Simulation summary

Calculations on SrAs (strontium arsenide) in P6̄2m, No. 189 with PBEsol yield a density ρ of 4.52 g cm⁻³ and a density of states at the Fermi level of 0.02 per eV per atom.
With r²SCAN, we obtain for ilmenite-type LiNbO₃ a density ρ of 4.41 g cm⁻³, an E_hull (compound itself excluded from the hull) of 31 meV/atom and a cohesive energy of 6.07 eV per atom. Experiment gives LiNbO3 (R3c) a density of 4.64 g/cm³ (298 K).
With r²SCAN, we obtain for LiAgO₂ (lithium silver oxide) in Pnma, No. 62 a density ρ of 5.43 g cm⁻³, an E_hull (compound itself excluded from the hull) of 75 meV/atom and a cohesive energy of 3.36 eV per atom.
Calculations on CaSb₂S₄ in R3̄m, No. 166 with optB86b-vdW yield a density ρ of 4.05 g cm⁻³.
Calculations on intermetallic Pt₃In₇ in Im3̄m, No. 229 with r²SCAN yield a density ρ of 10.74 g cm⁻³, an E_hull (compound itself excluded from the hull) of 11 meV/atom, a cohesive energy of 3.92 eV per atom and a density of states at the Fermi level of 0.19 per eV per atom.
With r²SCAN, we obtain for intermetallic MnPd₂Zn in I4/mmm, No. 139 a density ρ of 9.64 g cm⁻³, an E_hull (compound itself excluded from the hull) of 4 meV/atom, a cohesive energy of 3.79 eV per atom and a density of states at the Fermi level of 0.15 per eV per atom.
With r2SCAN+rVV10, we obtain for V₃RhH (vanadium rhodium hydride) in P4₂/mmc, No. 131 a density ρ of 7.66 g cm⁻³, an E_hull (compound itself excluded from the hull) of 55 meV/atom, a cohesive energy of 4.87 eV per atom and a density of states at the Fermi level of 0.71 per eV per atom.
Calculations on Ti₂PbC MAX phase with r²SCAN yield a density ρ of 8.39 g cm⁻³, a cohesive energy of 5.63 eV per atom and a density of states at the Fermi level of 0.513 per eV per atom. Experimentally, it has a density of 8.55 g/cm³ (theoretical density from lattice parameters).
Calculations on CuI (copper iodide) in P3m1, No. 156 with r2SCAN+D4 yield a density ρ of 5.96 g cm⁻³ and an E_hull (compound itself excluded from the hull) of 18 meV/atom. As measured, CuI (marshite, F-43m) has a density of 5.63 g/cm³.
Calculations on CdSe₂O₅ in C2/c, No. 15 with r²SCAN yield a density ρ of 4.79 g cm⁻³ and a cohesive energy of 3.52 eV per atom.
Calculations on Na3TmHg2Pb2 in Pn-3m with r²SCAN yield a density ρ of 8.72 g cm⁻³, an E_hull (compound itself excluded from the hull) of 7 meV/atom and a density of states at the Fermi level of 0.36 per eV per atom.
Calculations on TaO₂ (tantalum oxide) in P2₁/c, No. 14 with r²SCAN yield a density ρ of 10.10 g cm⁻³, a cohesive energy of 7.36 eV per atom and a density of states at the Fermi level of 0.066 per eV per atom. In the lab, TaO2 (phase not stated) shows a density of 10 g/cm³ (tetragonal).